LaFeRuGe2 [I-4m2], neutral interstitial C, 25 atoms per supercell; DFT (PBEsol); near-Fermi-level density of states (DOS, window half-width ≈ 0.4 eV) 0.661 states/eV per atom
YCu4P2 [P42/mnm], neutral antisite P on the Cu sublattice, 28 atoms per supercell; r2SCAN meta-GGA; near-Fermi-level density of states (DOS, window half-width ≈ 0.4 eV) 0.239 states/eV per atom
Ca5Pd4Au [P4/mmm], neutral Ca vacancy (site 2 of 3), 40-atom cell; r2SCAN+SOC; near-Fermi-level density of states (DOS, window half-width ≈ 0.4 eV) 0.354 states/eV per atom
FeIr2Ni8 [C2/m]; HSE06 hybrid DFT; near-Fermi-level density of states (DOS, window half-width ≈ 0.4 eV) 0.372 states/eV per atom; DOS spin polarization near EF -34.34 %; highest spin moment of any atom 3.471 μB
Ba2MgZn3Si4 [P-4m2], Ga substitutional on Zn (4-fold site), 1 of 12 replaced; HSE06 hybrid DFT; near-Fermi-level density of states (DOS, window half-width ≈ 0.4 eV) 0.181 states/eV per atom
BaCa2Mg [P4/mmm], In substitutional on Mg, 1 of 8 replaced; WC; near-Fermi-level density of states (DOS, window half-width ≈ 0.4 eV) 1.128 states/eV per atom
zirconium triselenide (ZrSe3) [P21/m], Cu substitutional on Zr, 1 of 8 replaced; rVV10; near-Fermi-level density of states (DOS, window half-width ≈ 0.4 eV) 0.296 states/eV per atom
Pt6Ni5Al [C2/m], Ir substitutional on Pt (next to 1 Al, 7 Ni and 4 Pt), 16.7% Ir-doped; AM05; near-Fermi-level density of states (DOS, window half-width ≈ 0.4 eV) 1.440 states/eV per atom; DOS spin polarization near EF -15.64 %; net μ_spin per cell 2.518 μB; highest spin moment of any atom 0.523 μB
BaPt2CuGa4 [R-3m]; HSE06 hybrid DFT; near-Fermi-level density of states (DOS, window half-width ≈ 0.4 eV) 0.349 states/eV per atom
RuWO5 [Amm2], N substituting for O (next to 1 Ru and 2 W), under -0.75% of biaxial strain in the (100) plane (on the ordered crystal's own axes), 20% N; DFT (PBEsol); near-Fermi-level density of states (DOS, window half-width ≈ 0.4 eV) 0.457 states/eV per atom
Ca2PdIn8 [P4/mmm], Ti substitutional on Ca, 12.5% Ti-doped; HSE06 hybrid DFT; near-Fermi-level density of states (DOS, window half-width ≈ 0.4 eV) 0.382 states/eV per atom
ZrPdAg [P4/nmm]; r2SCAN meta-GGA; near-Fermi-level density of states (DOS, window half-width ≈ 0.4 eV) 0.598 states/eV per atom